RPBE//rev-vdW-DF2 gives the decomposition of surface-bound MoO2Br2 to surface-bound MoOBr2 and oxygen adatom on Mo(111) (remark: this method puts whole depositions too far uphill) a reaction energy (each species adsorbed separately) of -0.03 eV.
r²SCAN+rVV10//rev-vdW-DF2 gives *Al(CH3)3 + *RhCl(CO)2 → *Al(CH3)3Cl + *Rh(CO)2 on the mixed Al/Rh-terminated RhAl(110) surface (remark: this method puts whole depositions too far uphill; a pose with a barely broken bond is lower) a reaction energy (each species adsorbed separately) of -0.28 eV.